## In dangling bond (backed by two P and one O) with Si in place of the In near the interface of Al2O3 on In-terminated InP(001), 0.4 Å into the InP from interface 1, the upper cation-terminated (001) face of InP against Al2O3
HSE results
remark: one site in one model; the defect moves or rebonds away from this site; this method missed its lab check
thermodynamic charge transition level ε(+2/+1) referenced to the InP valence band maximum: 0.83 eV